{"compound": "orthorhombic OsFe4", "space_group": "Fmmm", "method": "r²SCAN", "incompressibility [GPa]": 207}
{"compound": "Tl2Sb2TeSeS2", "space_group": "P-1", "system": "(10-1) surface", "method": "r2SCAN+rVV10", "E_surf [J/m²]": 0.26}
{"compound": "cubic CO2", "space_group": "Pa-3", "method": "derived from diffusion Monte Carlo on cohesion (with LDA's fixed nodes) and from the RPA on formation and cohesion (on r2SCAN's orbitals)", "cohesive-energy deficit in the random-phase approximation (RPA) [eV/atom]": 0.35}
{"compound": "Ge2C", "space_group": "Cmmm", "method": "r²SCAN", "atomic volume [Å^3/atom]": 19.9}
{"compound": "D022 Pd3V(112)", "method": "r²SCAN", "E_surf [J/m²]": 1.69}
{"compound": "monoclinic Ta2SiO7", "space_group": "C2", "method": "r2SCAN+rVV10", "E_f [eV/atom]": -3.10}
{"compound": "RuIrTaSe6", "space_group": "Pmn21", "method": "r2SCAN+rVV10", "atomic volume [Å^3/atom]": 21.4}
{"compound": "VWSi2", "space_group": "Immm", "method": "r²SCAN", "calculated density [g/cm^3]": 8.91, "formation energy ΔEcp relative to the most competing phases [meV atom⁻¹]": 274, "cohesive energy [eV/atom]": 5.65, "density of states at the Fermi level [per eV per atom]": 0.66}
{"compound": "orthorhombic Zn2CaO3", "space_group": "Cmc2_1", "method": "r²SCAN", "calculated density [g/cm^3]": 4.55, "formation energy ΔEcp relative to the most competing phases [meV atom⁻¹]": 45, "cohesive energy [eV/atom]": 4.38}
{"compound": "Sc2VNiOs4B2", "space_group": "P4/mbm", "method": "PBEsol", "atomic volume [Å^3/atom]": 12.6}
{"compound": "triclinic RhZnLa2Se6", "space_group": "P-1", "system": "spin-unpolarized", "method": "r2SCAN+rVV10", "theoretical lowest direct bandgap [eV]": 0.85}
{"compound": "LaHfSbO6", "space_group": "P21/c", "method": "r2SCAN+rVV10", "E_f [eV/atom]": -3.01}
{"compound": "tetragonal AgMoSi2", "space_group": "P4mm", "method": "r²SCAN", "theoretical electronic band gap [eV]": 0.00}
{"compound": "orthorhombic SnAg6Co", "space_group": "Pmmm", "method": "r²SCAN", "E_f [eV/atom]": 0.04}
{"compound": "orthorhombic TaCa2Te4", "space_group": "Immm", "method": "r²SCAN", "atomic volume [Å^3/atom]": 30.9}
{"compound": "orthorhombic BiCu2O6P", "space_group": "Pnma", "method": "r2SCAN+U", "incompressibility [GPa]": 113}
{"compound": "triclinic Cu3RuSi3", "space_group": "P-1", "method": "r²SCAN", "E_f [eV/atom]": -0.21}
{"compound": "VSnAs2", "space_group": "Pmmn", "method": "r2SCAN+rVV10", "net magnetic moment μ [μB per atom]": 0.00}
{"compound": "tetragonal Rh2BaGe2As4", "space_group": "I4/mcm", "method": "r²SCAN", "net magnetic moment μ [μB per atom]": 0.00}
{"compound": "tetragonal OsRuTiO6", "space_group": "P4_2nm", "method": "r2SCAN+U", "maximum on-site magnetic moment [μ_B]": 0.88, "volume magnetization μ0M [T]": 0.00, "absolute DOS spin polarization at EF [%]": 11}
{"compound": "InWN3", "space_group": "Pbca", "method": "r²SCAN", "E_f [eV/atom]": -0.23}
{"compound": "monoclinic HfCoYN3", "space_group": "C2/m", "method": "r²SCAN", "atomic volume [Å^3/atom]": 12.6}
{"compound": "cubic NiCo6Ge", "space_group": "Fm-3m", "method": "r²SCAN", "maximum on-site magnetic moment [μ_B]": 1.85, "volume magnetization μ0M [T]": 1.45, "absolute DOS spin polarization at EF [%]": 68, "magnetic energy difference ΔE = E_other − EFM (lowest-energy other order) [meV per magnetic atom]": 47}
{"compound": "Mg3Hf5B8", "space_group": "P-3m1", "method": "r²SCAN", "net magnetic moment μ [μB per atom]": 0.00}